(OH + H)/Si(100)-(2×1) (one pair per dimer, all OH on one side of the row, then OH → F at 2.5 nm⁻²), recoil ejection of F from the surface, PKA: F with 1 F–Si bond to the surface, depth from topmost atom: 0.60 Å, E_PKA = 6.895 eV, direction: outward normal, cell: 1.18 nm², temperature: 0 K, one trajectory; r²SCAN molecular dynamics; maximum restoring force on the F atom: 3.86 eV/Å; height gained by the fluorine atom at the force maximum: 0.45 Å; θ_exit (from the surface normal, as the F comes clear): 18 °; surface-parallel component of the F kinetic energy at escape: 0.10 eV; Ek(slab) when the F gets clear of the surface: 0.30 eV; max. displacement in the slab as the F gets clear: 1.23 Å